We ran LDA on Sb_Sn (site 2 of 3) in SnGe (P-1, no. 2) (sublattice concentration 1/12) (remark: doubtful: it includes the strain energy of another functional's geometry) and found that its substitution energy is 0.46 eV.

When Ag_Pt in Pt2PdSi4 (R-3m, no. 166) (sublattice concentration 1/8) is calculated with PET-OMat-S (machine-learned potential), the substitution energy is 2.64 eV.

When Y substituting for Ti in ilmenite-type ZnTiO3 (R-3) (1 in 8) is calculated with BEEF-vdW (remark: doubtful: it includes the strain energy of another functional's geometry), the substitution energy is 1.84 eV.

We ran PET-MAD-S 1.6 (machine-learned potential) on S substituting for B in Mn2B (I4/mcm) (1 in 8) and found that its substitution energy is 1.70 eV.

We ran r2SCAN+SOC on Na_Cu in rhombohedral perovskite LaCuO3 (sublattice concentration 1/8) (remark: doubtful: it includes the strain energy of another functional's geometry) and found that its substitution energy is -0.01 eV.

We ran HSE06 on Ga substituting for Cd in BeCd3Se4 (P-43m) (1 in 12) and found that its substitution energy is 1.42 eV.

When Na_Zr in ZrRu3C (Pm-3m, no. 221) (sublattice concentration 1/8) is calculated with r²SCAN, the substitution energy is 3.51 eV.

When Al_Si (site 1 of 4) in HfW2TiSi4 (Pm, no. 6) (sublattice concentration 1/16) is calculated with PBEsol, the substitution energy is 0.81 eV.

We ran PBEsol on Nb_Bi in rhombohedral BiFeO3 (sublattice concentration 1/8) (remark: doubtful) and found that its substitution energy is -2.53 eV.

When Co substituting for Pt in Mg2LaPt2 (I4/mmm) (1 in 10) is calculated with r2SCAN+rVV10, the substitution energy is 2.98 eV.

When Mo_Nb (16-fold site) in Nb (P63/mmc, no. 194) (sublattice concentration 1/36) is calculated with r²SCAN, the substitution energy is 0.85 eV.

When As_S (site 2 of 6) in Pb3Cd5S6Te2 (Cm, no. 8) (sublattice concentration 1/12) is calculated with AM05 (remark: doubtful: it includes the strain energy of another functional's geometry), the substitution energy is 1.81 eV.

We ran rVV10 on F_S in HfTaSSe3 (P3m1, no. 156) (sublattice concentration 1/4) and found that its substitution energy is -1.50 eV.

When Mg_Ti in CaTi2O4 (Cmcm, no. 63) (sublattice concentration 1/12) is calculated with r²SCAN, the substitution energy is -0.35 eV.

We ran HSE06 on Cu_Mg (site 2 of 2) in Mg2CdZn3Te6 (P1, no. 1) (sublattice concentration 1/4) (remark: doubtful: it includes the strain energy of another functional's geometry) and found that its substitution energy is 2.43 eV.

We ran r²SCAN on P_N in W3Ni2N (P4132, no. 213) (sublattice concentration 1/4) and found that its substitution energy is 3.46 eV.